First-principles data

PtTe2 in P-3m1 by optB88-vdW -> bulk modulus K 47 GPa
AuCoAs in P-62m, hexagonal, P = 7.5 GPa by PBE -> calculated energy gap 0.0 eV